Task: estimate the DFT-PBEsol result for Y- and Mo-codoped o-Hf0.5Zr0.5O2 (Pca2₁), Y at 12.5% and Mo at 6.25% of the cation sublattice (zero stress, one Hf13Zr13Y4Mo2O64 SQS supercell, coherent switching path through the t-phase) (remark: not checked against measurements; the tetragonal structure is distorted).
Answer: ΔE_sw (switching barrier) 26.9 meV per formula unit, E_reversed − E_initial (dopants fixed in place) 3.3 meV per formula unit and spontaneous polarisation along c, taken as half the switched charge 48.7 μC/cm²